Simulation summary

formula; space group; case; method; result
NiRu; P3m1, No. 156; (11-20) surface plane, slab thickness = 6.6 Å; PBEsol; "average nearest-neighbor distance 2.433 angstrom; film thickness measured between the outermost atomic centers 5.157 angstrom; shortest interatomic contact 2.363 angstrom"
TaRu; P4/mmm; -; rVV10; D(E) averaged from about 0.4 eV below to about 0.4 eV above E_F 0.987 states/eV per atom